{"compound": "3C-silicon carbide", "system": "Cr_C, in the growth that favours it most, with chemical potentials relative to the elements of -0.15 eV for Cr and -0.27 eV for C", "method": "r2SCAN with HSE06 band edges", "remark": "not checked against measurements", "formation energy E_f of the defect with charge +2 for a Fermi level at the top of the valence band [eV]": 3.74, "formation energy E_f of the defect with charge +1 for a Fermi level at the top of the valence band [eV]": 4.50, "formation energy E_f of the defect with charge 0 for a Fermi level at the top of the valence band [eV]": 6.64, "formation energy E_f of the defect with charge -1 for a Fermi level at the top of the valence band [eV]": 9.41, "midgap formation energy [eV]": 5.62}
{"compound": "tetragonal PbTiO3", "space_group": "P4mm", "system": "interstitial Cu, in the growth that favours it most, with chemical potentials relative to the elements of 0 eV for Cu", "method": "r2SCAN with HSE06 band edges", "remark": "a lower state may be missing; not checked against measurements", "formation energy E_f of the defect with charge +3 for a Fermi level at the top of the valence band [eV]": -1.70, "formation energy E_f of the defect with charge +2 for a Fermi level at the top of the valence band [eV]": -1.21, "formation energy E_f of the defect with charge +1 for a Fermi level at the top of the valence band [eV]": 0.43, "midgap formation energy [eV]": 1.85}
{"compound": "monoclinic HfO2", "space_group": "P21/c", "system": "Li on Hf's site, in the growth that favours it most, with chemical potentials relative to the elements of -2.77 eV for Li and -9.21 eV for Hf", "method": "r2SCAN with HSE06 band edges", "remark": "not checked against measurements", "formation energy E_f of the defect with charge -1 for a Fermi level at the top of the valence band [eV]": 6.12, "formation energy E_f of the defect with charge -3 for a Fermi level at the top of the valence band [eV]": 9.11, "midgap formation energy [eV]": 0.58}
{"compound": "alpha-quartz SiO2", "space_group": "P3221", "system": "B on Si's site, in the growth that favours it most, with chemical potentials relative to the elements of -4.7 eV for B and -6.86 eV for Si", "method": "r2SCAN with HSE06 band edges", "remark": "not checked against measurements", "formation energy E_f of the defect with charge -1 for a Fermi level at the top of the valence band [eV]": 4.60, "midgap formation energy [eV]": 0.70}
{"compound": "ordered Hf0.5Zr0.5O2", "space_group": "P2_1", "system": "B_i, an ordered alloy, in the growth that favours it most, with chemical potentials relative to the elements of -0.18 eV for B", "method": "r2SCAN with HSE06 band edges", "remark": "a lower state may be missing; not checked against measurements", "formation energy E_f of the defect with charge +3 for a Fermi level at the top of the valence band [eV]": -7.92, "formation energy E_f of the defect with charge +2 for a Fermi level at the top of the valence band [eV]": -3.63, "formation energy E_f of the defect with charge +1 for a Fermi level at the top of the valence band [eV]": 0.20, "formation energy E_f of the defect with charge 0 for a Fermi level at the top of the valence band [eV]": 4.47, "formation energy E_f of the defect with charge -1 for a Fermi level at the top of the valence band [eV]": 8.39, "midgap formation energy [eV]": 0.64}
{"compound": "ferroelectric LiNbO3", "space_group": "R3c", "system": "Ta on Li's site, in the growth that favours it most, with chemical potentials relative to the elements of -2.05 eV for Ta and -2.02 eV for Li", "method": "r2SCAN with HSE06 band edges + a polaron self-interaction correction", "remark": "not checked against measurements", "formation energy E_f of the defect with charge +3 for a Fermi level at the top of the valence band [eV]": -10.52}
{"compound": "GeAsSe", "space_group": "Pnna", "system": "B_i, in the growth that favours it most, with chemical potentials relative to the elements of -0.22 eV for B", "method": "r2SCAN+rVV10 with HSE06 band edges", "remark": "a lower state may be missing; the guest may have taken a host atom's site; not checked against measurements", "formation energy E_f of the defect with charge +1 for a Fermi level at the top of the valence band [eV]": 1.18, "midgap formation energy [eV]": 2.31}
{"compound": "ordered In0.125Al0.875N", "space_group": "Cm", "system": "Co_In, an ordered alloy, with chemical potentials relative to the elements of -0.07 eV for Co and 0 eV for In", "method": "r2SCAN with HSE06 band edges", "remark": "not checked against measurements", "formation energy E_f of the defect with charge +2 for a Fermi level at the top of the valence band [eV]": -0.77, "formation energy E_f of the defect with charge +1 for a Fermi level at the top of the valence band [eV]": -0.19, "formation energy E_f of the defect with charge 0 for a Fermi level at the top of the valence band [eV]": 0.95, "formation energy E_f of the defect with charge -1 for a Fermi level at the top of the valence band [eV]": 3.40, "formation energy E_f of the defect with charge -2 for a Fermi level at the top of the valence band [eV]": 8.68, "midgap formation energy [eV]": 0.95}
{"compound": "Pb2ZrTiO6", "space_group": "R3m", "system": "Cu on Pb's site, on the 3a site with 9 O neighbours at a mean 2.77 Å, in the growth that favours it most, with chemical potentials relative to the elements of -0.47 eV for Cu and -1.39 eV for Pb", "method": "r2SCAN with HSE06 band edges", "remark": "a lower state may be missing; not checked against measurements", "formation energy E_f of the defect with charge -3 for a Fermi level at the top of the valence band [eV]": 10.51}
{"compound": "ZrSiO4", "space_group": "I41/amd", "system": "Bi on Zr's site, in the growth that favours it most, with chemical potentials relative to the elements of -1.9 eV for Bi and -9.29 eV for Zr", "method": "r2SCAN with HSE06 band edges", "remark": "not checked against measurements", "formation energy E_f of the defect with charge +1 for a Fermi level at the top of the valence band [eV]": 0.24, "formation energy E_f of the defect with charge 0 for a Fermi level at the top of the valence band [eV]": 2.02, "formation energy E_f of the defect with charge -1 for a Fermi level at the top of the valence band [eV]": 4.11, "midgap formation energy [eV]": 0.89}
{"compound": "sinoite (disilicon dinitride oxide)", "system": "Pt_i, in the growth that favours it most, with chemical potentials relative to the elements of -0.31 eV for Pt", "method": "r2SCAN with HSE06 band edges", "remark": "a lower state may be missing; not checked against measurements", "formation energy E_f of the defect with charge +1 for a Fermi level at the top of the valence band [eV]": 2.29, "formation energy E_f of the defect with charge 0 for a Fermi level at the top of the valence band [eV]": 4.80, "formation energy E_f of the defect with charge -1 for a Fermi level at the top of the valence band [eV]": 9.46, "formation energy E_f of the defect with charge -2 for a Fermi level at the top of the valence band [eV]": 13.72, "midgap formation energy [eV]": 4.80}
{"compound": "monoclinic zirconium dioxide", "system": "Mn_i, in the growth that favours it most, with chemical potentials relative to the elements of 0 eV for Mn", "method": "r2SCAN with HSE06 band edges", "remark": "a lower state may be missing; the defect may not keep this charge in a larger cell; not checked against measurements", "formation energy E_f of the defect with charge -3 for a Fermi level at the top of the valence band [eV]": 18.50}
{"compound": "α-gallium(III) nitride", "system": "Mn_i, in the growth that favours it most, with chemical potentials relative to the elements of -0.39 eV for Mn", "method": "r2SCAN with HSE06 band edges", "remark": "a lower state may be missing; the defect may not keep this charge in a larger cell; an unsure finite-size correction; not checked against measurements", "formation energy E_f of the defect with charge +4 for a Fermi level at the top of the valence band [eV]": 1.29}
{"compound": "cubic Y2O3", "space_group": "Ia-3", "system": "interstitial Ag, in the growth that favours it most, with chemical potentials relative to the elements of 0 eV for Ag", "method": "r2SCAN with HSE06 band edges", "remark": "a lower state may be missing; not checked against measurements", "formation energy E_f of the defect with charge +2 for a Fermi level at the top of the valence band [eV]": -0.40, "formation energy E_f of the defect with charge +1 for a Fermi level at the top of the valence band [eV]": 0.64, "midgap formation energy [eV]": 3.46}
{"compound": "zincblende cadmium sulphide", "system": "Ti_Cd, in the growth that favours it most, with chemical potentials relative to the elements of -1.74 eV for Ti and 0 eV for Cd", "method": "r2SCAN with HSE06 band edges", "remark": "not checked against measurements", "formation energy E_f of the defect with charge +2 for a Fermi level at the top of the valence band [eV]": -1.93, "formation energy E_f of the defect with charge +1 for a Fermi level at the top of the valence band [eV]": -0.76, "formation energy E_f of the defect with charge 0 for a Fermi level at the top of the valence band [eV]": 1.25, "midgap formation energy [eV]": 0.18}
{"compound": "indium gallium zinc oxide (ZnInGaO4)", "space_group": "R3m", "system": "W_i, in the growth that favours it most, with chemical potentials relative to the elements of -0.36 eV for W", "method": "r2SCAN with HSE06 band edges", "remark": "a lower state may be missing; the guest may have taken a host atom's site; an unsure finite-size correction; not checked against measurements", "formation energy E_f of the defect with charge +6 for a Fermi level at the top of the valence band [eV]": -10.22, "formation energy E_f of the defect with charge +4 for a Fermi level at the top of the valence band [eV]": -6.12}
{"compound": "zincblende Ge0.5Si0.5", "space_group": "F-43m", "system": "Ni_i, in the growth that favours it most, with chemical potentials relative to the elements of -1.05 eV for Ni", "method": "r2SCAN with HSE06 band edges", "remark": "a lower state may be missing; not checked against measurements", "formation energy E_f of the defect with charge 0 for a Fermi level at the top of the valence band [eV]": 2.17, "midgap formation energy [eV]": 2.17}
{"compound": "rhombohedral bismuth(III) telluride", "space_group": "R-3m", "system": "C_i, in the growth that favours it most, with chemical potentials relative to the elements of 0 eV for C", "method": "r2SCAN+rVV10 with HSE06 band edges", "remark": "a lower state may be missing; not checked against measurements", "formation energy E_f of the defect with charge -2 for a Fermi level at the top of the valence band [eV]": 5.33, "midgap formation energy [eV]": 4.49}
{"compound": "ZnTe", "space_group": "F-43m", "system": "Sb on Zn's site, with the pure elements as reservoirs", "method": "HSE06", "remark": "not checked against measurements", "formation energy E_f of the defect with charge -2 for a Fermi level at the top of the valence band [eV]": 7.17}
{"compound": "wurtzite aluminum nitride", "system": "P_Al, in the growth that favours it most, with chemical potentials relative to the elements of 0 eV for P and -2.23 eV for Al", "method": "r2SCAN with HSE06 band edges", "remark": "an unsure finite-size correction; not checked against measurements", "formation energy E_f of the defect with charge -3 for a Fermi level at the top of the valence band [eV]": 18.95, "formation energy E_f of the defect with charge -4 for a Fermi level at the top of the valence band [eV]": 24.54}
{"compound": "B-niobium(V) oxide", "space_group": "C2/c", "system": "H_O, on the 8f site with 2 Nb neighbours at a mean 1.94 Å, in the growth that favours it most, with chemical potentials relative to the elements of -0.71 eV for H and -3.19 eV for O", "method": "r2SCAN with HSE06 band edges + a polaron self-interaction correction", "remark": "not checked against measurements", "formation energy E_f of the defect with charge 0 for a Fermi level at the top of the valence band [eV]": 1.95}
{"compound": "wurtzite InN", "space_group": "P63mc", "system": "Sn on In's site, with chemical potentials relative to the elements of 0 eV for Sn and 0 eV for In", "method": "r2SCAN with HSE06 band edges", "remark": "an unsure finite-size correction; not checked against measurements", "formation energy E_f of the defect with charge +1 for a Fermi level at the top of the valence band [eV]": -1.44, "midgap formation energy [eV]": -1.10}
{"compound": "monoclinic arsenic selenide", "system": "Ga_As, on the 4e site with 3 Se neighbours at a mean 2.42 Å, in the growth that favours it most, with chemical potentials relative to the elements of -1.39 eV for Ga and 0 eV for As", "method": "r2SCAN+rVV10 with HSE06 band edges", "remark": "not checked against measurements", "formation energy E_f of the defect with charge 0 for a Fermi level at the top of the valence band [eV]": 0.72, "midgap formation energy [eV]": 0.72}
{"compound": "HfSiO4", "space_group": "I41/amd", "system": "interstitial Cl, in the growth that favours it most, with chemical potentials relative to the elements of -1.2 eV for Cl", "method": "r2SCAN with HSE06 band edges", "remark": "a lower state may be missing; not checked against measurements", "formation energy E_f of the defect with charge +2 for a Fermi level at the top of the valence band [eV]": 4.14, "formation energy E_f of the defect with charge +1 for a Fermi level at the top of the valence band [eV]": 4.88, "formation energy E_f of the defect with charge 0 for a Fermi level at the top of the valence band [eV]": 7.49, "formation energy E_f of the defect with charge -1 for a Fermi level at the top of the valence band [eV]": 10.15, "formation energy E_f of the defect with charge -2 for a Fermi level at the top of the valence band [eV]": 16.63, "midgap formation energy [eV]": 6.53}
{"compound": "CuAu-I Ga0.5Al0.5As", "system": "Li_i, an ordered alloy, in the growth that favours it most, with chemical potentials relative to the elements of -0.87 eV for Li", "method": "r2SCAN with HSE06 band edges", "remark": "a lower state may be missing; not checked against measurements", "formation energy E_f of the defect with charge +1 for a Fermi level at the top of the valence band [eV]": -0.47, "midgap formation energy [eV]": 0.46}
{"compound": "periclase (magnesia)", "system": "Ni_i, in the growth that favours it most, with chemical potentials relative to the elements of 0 eV for Ni", "method": "r2SCAN with HSE06 band edges", "remark": "a lower state may be missing; not checked against measurements", "formation energy E_f of the defect with charge +2 for a Fermi level at the top of the valence band [eV]": 1.98, "formation energy E_f of the defect with charge +1 for a Fermi level at the top of the valence band [eV]": 4.04, "formation energy E_f of the defect with charge 0 for a Fermi level at the top of the valence band [eV]": 8.08, "midgap formation energy [eV]": 7.31}
{"compound": "wurtzite zinc(II) oxide", "space_group": "P6_3mc", "system": "Si_O, in the growth that favours it most, with chemical potentials relative to the elements of -2.73 eV for Si and -3.28 eV for O", "method": "r2SCAN with HSE06 band edges", "remark": "not checked against measurements", "formation energy E_f of the defect with charge +2 for a Fermi level at the top of the valence band [eV]": 1.08}
{"compound": "cubic Sc2O3", "space_group": "Ia-3", "system": "interstitial Cr, in the growth that favours it most, with chemical potentials relative to the elements of 0 eV for Cr", "method": "r2SCAN with HSE06 band edges", "remark": "a lower state may be missing; the defect may not keep this charge in a larger cell; an unsure finite-size correction; not checked against measurements", "formation energy E_f of the defect with charge +6 for a Fermi level at the top of the valence band [eV]": -7.15}
{"compound": "α-tellurium dioxide", "space_group": "P4_12_12", "system": "Zn_Te, in the growth that favours it most, with chemical potentials relative to the elements of -2.47 eV for Zn and -0.97 eV for Te", "method": "r2SCAN with HSE06 band edges", "remark": "not checked against measurements", "formation energy E_f of the defect with charge 0 for a Fermi level at the top of the valence band [eV]": 3.10, "formation energy E_f of the defect with charge -2 for a Fermi level at the top of the valence band [eV]": 5.41, "midgap formation energy [eV]": 1.24}
{"compound": "B-tantala", "space_group": "C2/c", "system": "Mo_i, in the growth that favours it most, with chemical potentials relative to the elements of 0 eV for Mo", "method": "r2SCAN with HSE06 band edges", "remark": "a lower state may be missing; not checked against measurements", "formation energy E_f of the defect with charge +3 for a Fermi level at the top of the valence band [eV]": -8.24, "formation energy E_f of the defect with charge +2 for a Fermi level at the top of the valence band [eV]": -4.95, "formation energy E_f of the defect with charge +1 for a Fermi level at the top of the valence band [eV]": -1.59, "formation energy E_f of the defect with charge 0 for a Fermi level at the top of the valence band [eV]": 2.03}
{"compound": "zincblende gallium(III) arsenide", "system": "Ru_Ga, in the growth that favours it most, with chemical potentials relative to the elements of -0.43 eV for Ru and -0.45 eV for Ga", "method": "r2SCAN with HSE06 band edges", "remark": "not checked against measurements", "formation energy E_f of the defect with charge +1 for a Fermi level at the top of the valence band [eV]": 1.57, "formation energy E_f of the defect with charge 0 for a Fermi level at the top of the valence band [eV]": 2.23, "midgap formation energy [eV]": 2.23}
{"compound": "alpha-gallium(III) oxide", "space_group": "R-3c", "system": "Cu_i, in the growth that favours it most, with chemical potentials relative to the elements of 0 eV for Cu", "method": "r2SCAN with HSE06 band edges + a hydrogenic model with r2SCAN's band mass", "remark": "a lower state may be missing; not checked against measurements", "formation energy E_f of the defect with charge 0 for a Fermi level at the top of the valence band [eV]": 5.09}